1. ZnGa2Te4 (I-42m): r²SCAN ρ_calc 5.54 g/cm^3, signed distance to the hull of all other phases (positive above) 8 meV atom⁻¹, cohesive energy (E_coh) 2.78 eV atom⁻¹; vs lab value: ZnGa2Te4 (defect chalcopyrite, I-4): density 5.67 g/cm³ (structure type marked uncertain)
2. NaLaCdAs2 (Cmc21): r2SCAN+rVV10 theoretical lowest direct bandgap 0.90 eV
3. NpS3 (P21/m): time-dependent LDA main EELS peak energy (TDDFT) 19.7 eV
4. C14 VBe2 (P63/mmc): r²SCAN ΔHf -0.25 eV atom⁻¹
5. KZn₄As₃ (R3̄m): r²SCAN ΔHf -0.38 eV atom⁻¹
6. Rb2Zn2AsP (P-6m2): r2SCAN+rVV10 with independent particles and HSE06's gap IPA optical dielectric constant 7.24, spread in the absorption edge across light polarizations 1.46 eV, theoretical maximum solar cell efficiency for a film 500 nm thick 28.4 %, α(589 nm) 5.96 per μm
7. Li₄H₃ (P3̄m1): rev-vdW-DF2 monolayer ionization potential 4.29 eV, work function difference ΔΦ between the two faces of a free-standing layer 0.00 eV, theoretical bandgap difference ΔEg (isolated layer minus bulk crystal) 0.00 eV, net magnetic moment per unit area of a freestanding monolayer 0 μB per nm², energy of exfoliation 116.2 meV/Å²
8. CuNbS2 (P63mc): HSE theoretical band-gap energy 0.32 eV
9. SrMgPd (P6̄2m): phonons alone in PBEsol, at 300 K electronic mean free path ℓ at T = 300 K 18.0 nm
10. CuHgAlCl₆ (C2): r2SCAN+D4 net magnetization 0.00 μB per atom
11. Cs₂PdI₂Br₄ (I4/mmm): HSE theoretical band-gap energy 1.22 eV
12. Sr₂H₃I (P3̄m1): r2SCAN+rVV10 volume 19.5 Å³/atom
13. MgGa₂SiN₄ (Pmn2₁): r²SCAN ΔHf -1.00 eV atom⁻¹
14. TaNb₂Te₄ (P2₁/m): r2SCAN+rVV10 volume 25.9 Å³/atom
15. Sr₃Cd₃Sb₄ (I4̄3d): r²SCAN ε∞ (r2SCAN) 16.93
16. Nd2Ti2O7 (P21): r2SCAN, of the electrons alone, at long wavelengths refractive index 2.253, birefringence 0.103
17. KP₂N₃F₂ (Pnc2), gap: HSE06, wavelength: 589, thickness: 500: r2SCAN with independent particles and HSE06's gap, at long wavelengths zero-frequency IPA refractive index n(0) 1.69, independent-particle birefringence Δn in the long-wavelength limit 0.144
18. RbLiCd₂Bi₂ (P3̄m1): r²SCAN net magnetization 0.00 μB per atom
19. Zn₂SnSiSb₄ (I4̄): r²SCAN net magnetization 0.00 μB per atom
20. Ca₃Cu₂O₄Br₂ (I4/mmm): r²SCAN current spin polarization P (majority minus minority) 0.0 %, min. plasma freq. over all directions 0.07 eV, maximum plasma frequency over all directions 3.67 eV, product of bulk resistivity and electron mean free path 34.9 10⁻¹⁶ Ω m², ρλ figure of merit along the optimum axis 23.3 10⁻¹⁶ Ω m², root-mean-square Fermi speed ⟨v_F²⟩^(1/2) 6.33 10⁵ m/s
21. Ca4Bi2O (I4/mmm): DD-r2SCANH with spin-orbit coupling lowest direct band-to-band transition energy minus band gap in DD-r2SCANH 0.32 eV
22. Ga₃AsS₃ (Pmn2₁): r²SCAN net magnetization 0.00 μB per atom
23. gold(I) cyanide (AuCN) (P6mm): rev-vdW-DF2 net magnetization 0.00 μB per atom
24. Al₂VO₄(PO₄) (P4̄): r²SCAN ρ_calc 2.14 g/cm^3, signed distance to the hull of all other phases (positive above) 33 meV atom⁻¹, cohesive energy (E_coh) 5.99 eV atom⁻¹